First-principles data

| Formula | Space group | System | Theory | Remark | Result |
|---|---|---|---|---|---|
| La6N4TeS | C2/m | - | MACE-MPA-0 (machine-learned potential) | without LO-TO splitting | highest Γ-point phonon frequency 306 1/cm |
| B2 NiMn | - | +1.6% uniaxial strain along [110], other dimensions held | PET-OMat-S (machine-learned potential) | - | strain energy per atom 2.420 meV/atom; tension-positive uniaxial stress 3.899 GPa |